First-principles data

La2NiSi (R3m) was studied in r2SCAN meta-GGA, where its theoretical band gap equals 0.00 eV.
Within r2SCAN meta-GGA, monoclinic V2Ta4Ge3C3 (C2/c) is found to have a theoretical band gap of 0.00 eV.
delafossite AgLuO2 (R-3m) was studied in HSE06 hybrid DFT, where its theoretical band gap equals 3.50 eV.
orthorhombic SnCu2Te3 (Imm2) was studied in HSE06 hybrid DFT, where its theoretical band gap equals 0.10 eV.